Calculated properties

crystal & system & method & remark & result \\
\hline
aqueous cleavage of the Si-C bond of Si(OH)2-CH2 in the ring Si(OH)2CH2(SiH2CH2)2 (a cluster model of SiC or SiCO) by HF & microsolvated by 3 extra waters, 1 mol/L etchant, associative route & ωB97M-V/C-PCM//B3LYP-D4 & this method missed its lab check; the change with temperature is unreliable; a lower path may exist & log10 of the Eyring rate constant per bond (s⁻¹) at 80 °C and 1 M etchant -14.5 \\
aqueous cleavage of the Ga-O bond of Ga(OH)2(H2O)-OZn(OH)(H2O)2 (a cluster model of an oxide of In, Ga, Zn or Sn, such as IGZO or ITO) by H2O2 (keeping its O-O bond) & 3 added explicit waters, c(etchant) = 1 mol/L, via initial addition of the new group to the metal & LC-ωPBE-D3(BJ)/SMD//B3LYP-D4 & this method missed its lab check; the metal has fewer neighbors than in many solids, so may react far more easily than its film; the metal may hold too few waters; ωB97M-V's barriers on metals are below measured ones; forms with a further bridge, which can be much lower, were left out & log10 of the Eyring rate constant per bond (s⁻¹) at 25 °C and 1 M etchant 4.7 \\